Simulation summary

Within derived from the filling of voids (a learned potential's choice of filling), δ-uranium trioxide is found to have a capacity on filling it with Li of 91 mAh/g.
SrBiVO₅ (P1̄, triclinic) was studied in r2SCAN+U, where its capacity on filling it with Li equals 62 mAh/g.